Calculated properties

formula, symmetry, case, method, remark, result
monoclinic HfO2, P21/c, "Rh on Hf's site, net spin 2 μB at charge +1 and 1 μB at charge 0", r²SCAN + one-dimensional multiphonon theory with HSE06 coupling, "the spin is unsure; the host also self-traps holes; such values missed their lab check badly, and real capture can be far faster", σ_p(T = 300 K) for direct multiphonon capture of a hole at a defect of charge 0 3.6e-16 cm²
amorphous InGaZnO4 (cooled at 3 K/ps), -, "O atom (bonded to 1 Ga and 2 Zn at 1.84 to 1.91 Å), defect-free, quenched sample 4", r²SCAN with semicore states, such values missed their lab check; a learned potential made the glass, C_Q (e²qQ/h) of ¹⁷O 5.82 MHz
the reaction Al(Me-amd)(CH3)2* → Al(CH3)2* + Me-amd* on Al/Co-terminated CoAl(110), -, "Me-amd: N,N'-dimethylacetamidinate", harmonic transition-state theory on optB88-vdW//rev-vdW-DF2, "the same calculation in rev-vdW-DF2 missed its lab check on barriers; the barrier may be far too high, as the path may not begin at the reactant's lowest pose", "log10 of the reverse rate constant in s⁻¹ at 300 °C, per site at unit coverages 8.1; log10 of the reactive sticking coefficient at 300 °C 0.0"
pristine Cu(111) against a methylated amorphous SiO2 model of SiOCH bearing 2.8 Si-CH3 and 1.4 OH groups per nm², -, "initial uptake of pentakis(dimethylamido)tantalum after the inhibitor acetic acid (100 Pa; a full layer wherever it stays), under 10 Pa of precursor", transition-state theory on rev-vdW-DF2//r²SCAN+rVV10 (no better than guessing on published processes), "this method missed its lab check on sticking probabilities; first steps on ideal surfaces, not a film's selectivity; one patch of a glass that a learned potential made; the limits are for a further step that takes 1 s or no time; the slab may have a lower form; this approach missed its lab check on selectivity; uptake on Cu(111) is rough", "lower estimate of log10 of the relative uptake rate, Cu(111) vs. SiOCH, at T = 150 °C -24.9; lower estimate of log10 of the relative uptake rate, Cu(111) vs. SiOCH, at T = 250 °C -20.1; upper limit of the log10 uptake-rate ratio Cu(111)/SiOCH at 150 °C -16.8; upper limit of the log10 uptake-rate ratio Cu(111)/SiOCH at 250 °C -13.6"
amorphous SiO2 with 4.1 OH/nm², -, "reaction O-H* + Ru(EtCp)2 → O-Ru(EtCp)* + EtCpH (Ru(EtCp)2 = bis(ethylcyclopentadienyl)ruthenium) at a full inhibitor layer of tris(dimethylamino)(methyl)silane (bound by SiMe(NMe2)3 + H* → SiC5H15N2* + C2H7N; 1.4 per nm²), supercell area 1.45 nm², p_gas = 10 Pa", transition-state theory on ωB97M-V//r²SCAN+rVV10, "not checked against measurements; one patch of a glass that a learned potential made; the product can fall back, so it assumes a further step that takes 1 s; the slab has a lower form; with estimated vibrations", "base-10 logarithm of the per-site net rate in s⁻¹ at 150 °C, assuming no competing reactions -24.9; base-10 logarithm of the per-site net rate in s⁻¹ at 250 °C, assuming no competing reactions -20.5; base-10 logarithm of the per-site net rate in s⁻¹ at 350 °C, assuming no competing reactions -17.7"
Cl at the Σ5 (001) twist grain boundary in bcc Mo, -, "interstitial, 2.01 solute atoms per nm²", PBEsol + Landauer transport, the same calculation in r2SCAN missed its lab check on pure metals' clean boundaries; may not be converged, solute-induced increase in specific grain boundary resistance 0.25 fΩ m²; area-normalized resistance 1.32 fΩ m²; average electron reflection coefficient 62.7 %; Landauer conductance per unit cross-sectional area 0.4752 ×10¹⁵ S/m²
"Si5H12 adsorbed on hydroxylated α-Al2O3(0001), with 15.3 bridging OH per nm²", -, "coverage 0.73 per nm², intact", rev-vdW-DF2//r²SCAN+rVV10, not checked against measurements, "adsorption energy, negative when adsorption is favourable -0.47 eV"
substitutional Mo at the Nb site 1.2 Å below the Si-terminated NbSi2(10-12) surface, -, -, BEEF-vdW on rescaled rev-vdW-DF2 geometries, the same calculation in rev-vdW-DF2 missed its lab check on pure metals, "substitution energy E_sub (Mo on the Nb site, elemental solid reference states) 0.27 eV; solute segregation energy (zero at the corresponding site 4.1 Å deep, negative where this site is more stable) -0.03 eV"
HZO (HfZrO4), Pc, "migration of the Fe interstitial, an ordered alloy, path: the lowest for long-range travel along one line, charge 0", PBEsol, a rival form or path lies close; the supercell may bias an open shell's anisotropy; not checked against measurements, "lowest principal component of the activation elastic dipole tensor, transition state minus the orientation average of the ground state (positive if the crystal expands) -3.7 eV; ΔP_2 (ΔP_1 ≤ ΔP_2 ≤ ΔP_3), principal values of the saddle-point elastic dipole minus the orientation-averaged ground-state dipole, positive = expansive 0.6 eV; largest principal value of the saddle-point elastic dipole tensor relative to the orientationally averaged ground-state dipole tensor (positive for lattice expansion) 13.1 eV"
a-InGaZnO (In:Ga:Zn = 1:3:6), -, "O atom (neighbours Ga at 1.84 Å (which has 3 O), Ga at 1.85 Å (4 O), Zn at 1.96 Å (4 O); 3.06 Å from the defect) at an O vacancy (charge +1; the missing O was bonded to 2 Ga and 2 Zn; nearest metals Ga at 1.9 Å, Zn at 2.4 Å, Zn at 2.4 Å, Ga at 2.7 Å and Ga at 3.5 Å)", r²SCAN, a learned potential made the glass; this form is never the stable one in HSE06, spin-up minus spin-down s-electron count in the atomic PAW sphere 0.005 electrons; p-projected spin density integrated over the atomic PAW sphere 0.068 electrons
cubic BAs, F-43m, "interstitial H, neutral, 1 unpaired electron", r²SCAN + T-matrix and Boltzmann transport, "this method missed its lab check; leaves out scattering by the defect's spin or reorientation; rough, as an atom is too loosely held to be harmonic", "threshold defect concentration (10% decrease in lattice thermal conductivity κ_lat, 300 K) 7.5e+17 cm^-3; threshold defect concentration (50% decrease in lattice thermal conductivity κ_lat, 300 K) 8.4e+18 cm^-3"
rock salt GaN with Y on 16.7% of the cation sites, -, "stress-free, one quasi-random Ga40Y8N48 cell", HSE06 on r²SCAN+rVV10 geometries, not checked against measurements, "VBO vs. wurtzite phase, anion-site alignment 0.58 eV; ΔCBM vs. wurtzite, anion alignment -0.09 eV"
tetragonal P42/nmc Hf0.5Zr0.5O2 with Ge substituting 6.25% of the cations, -, "epitaxially strained to the (111) plane of the polar phase at -3% biaxial strain, in its own lowest-energy orientation, single Hf15Zr15Ge2O64 SQS", PBEsol, "not checked against measurements; the tetragonal cell is distorted, and is tetragonal only on average", smallest pseudocubic lattice constant 5.071 Å; b_pc (a_pc ≤ b_pc ≤ c_pc) 5.089 Å; longest cell edge in the pseudocubic setting 5.256 Å
scandium monogermanide (ScGe), Cmcm, "(111) single crystal, in-plane transport perpendicular to [1-10], fully diffuse surface scattering (p = 0)", r²SCAN + a Boltzmann size-effect model, not checked against measurements; its bulk resistivity comes from a calculation that missed its lab check, 295 K resistivity of a 5 nm-thick film 62.6 μΩ cm; 295 K resistivity of a 10 nm-thick film 49.4 μΩ cm; 295 K resistivity of a 20 nm-thick film 42.1 μΩ cm
"indium gallium oxide (amorphous, 1 In per 5 Ga)", -, "In atom (bonded to 5 O; 3.03 Å from the defect) at an O vacancy (charge +2; the missing O was bonded to 3 Ga; nearest metals Ga at 2.0 Å, Ga at 2.1 Å, Ga at 2.5 Å, In at 3.0 Å and Ga at 3.3 Å)", HSE06 on r²SCAN geometries, "such values missed their lab check, which had only other elements; a learned potential made the glass; the sign means little, as η is near 1", ¹¹⁵In NMR quadrupolar coupling parameter C_Q 199 MHz
amorphous TiO2 with 4.1 OH/nm², -, "MoO2Cl2 adsorbed on a full inhibitor layer of ethanol (bound by EtOH + OH* → C2H5O* + H2O; 4.1 per nm²), less one molecule per cell,, supercell area 1.46 nm², p_gas = 10 Pa", transition-state theory on r²SCAN+rVV10, not checked against measurements; one patch of a glass that a learned potential made; with estimated vibrations, "log10(equilibrium coverage) of the molecularly adsorbed species at 400 °C, as a fraction of sites and with reactions neglected -2.7"